{"compound": "wurtzite boron nitride", "system": "S on the N site (S_N), 1-in-18 replacement", "method": "GGA-PBE", "computed maximum gap around the Fermi energy [eV]": 4.148, "computed energy separation between the highest filled and lowest empty states [eV]": 0.000, "experiment": "undoped BN (hexagonal, P63/mmc): band gap 5.9 eV (direct)"}
{"compound": "WCr2Si6", "space_group": "C222, #21", "method": "PET-OMat-S (machine-learned potential)", "remark": "without LO-TO splitting", "highest phonon wavenumber at q = 0 (without LO–TO splitting) [cm-1]": 461}
{"compound": "Ge5Si9", "space_group": "P1", "system": "neutral Ge vacancy (site 1 of 5), 28-atom cell, Ge-rich", "method": "GGA-PBEsol", "remark": "doubtful: it includes the strain energy of another functional's geometry", "energy of formation [eV]": 3.6}
{"compound": "TaVP2O10", "space_group": "Cm, #8", "method": "GGA-PBEsol", "cell volume per atom [Å^3/atom]": 12}
{"compound": "ordered Si0.5Ge0.5", "space_group": "P3m1, #156", "system": "neutral Ge-site vacancy (V_Ge), supercell of 36 atoms", "method": "r²SCAN", "remark": "doubtful: the moment doesn't fit the electron count, so bands are partly filled on this k-mesh", "total magnetic moment per cell [μ_B]": 0.500, "maximum spin magnetic moment on a single atom [μ_B]": 0.123}
{"compound": "zirconium chloronitride", "space_group": "R-3m, #166", "system": "S on the Cl site (S_Cl), 1-in-8 replacement", "method": "PBE+D3(BJ)", "total magnetic moment per cell [μ_B]": 0.924, "maximum spin magnetic moment on a single atom [μ_B]": 0.194}
{"compound": "ordered Ba0.5Sr0.5TiO3", "space_group": "R3m, #160", "system": "neutral Ti-site vacancy (V_Ti) (site 2 of 2), supercell of 30 atoms", "method": "WC", "computed maximum gap around the Fermi energy [eV]": 0.996, "computed energy separation between the highest filled and lowest empty states [eV]": 0.000, "experiment": "Ba0.5Sr0.5TiO3 (alloy, Pm-3m): optical gap 3.96 eV (film)"}
{"compound": "(010) In2AlP2Sb surface", "space_group": "Imm2, #44", "system": "d_slab = 6.4 Å", "method": "HSE", "electron affinity [eV]": 4.6}
{"compound": "InGaAlBSb4", "space_group": "Cm", "system": "(010) surface, 10.7 Å film", "method": "GGA-PBE", "electron affinity [eV]": 4.1}
{"compound": "CrFeO3", "space_group": "R-3, #148", "system": "neutral Cr antisite on the Fe site (Cr_Fe), 40-atom simulation cell, with respect to the elemental phases", "method": "GGA-PBE", "energy of formation [eV]": -1.5}
{"compound": "Sc2BiSbSe4Te2", "space_group": "Cm", "method": "PBE+D3(BJ)", "remark": "doubtful", "conduction-band effective mass [m_0]": 0.67}
{"compound": "ordered Mg0.5Zn0.5O", "space_group": "R3m, #160", "system": "neutral Mg-site vacancy (V_Mg), 28-atom simulation cell, with respect to the elemental phases", "method": "MACE-MPA-0 (machine-learned potential)", "energy of formation [eV]": 7.1}